wulfenite (PbMoO₄) by DFT-r2SCAN => largest principal effective mass of holes 3.64 m₀, splitting between the top two valence bands at the VBM 0.61 eV, minimum energy separation to the next conduction band for states near the CBM 0.44 eV, minimum splitting between the top two valence bands near the VBM 0.20 eV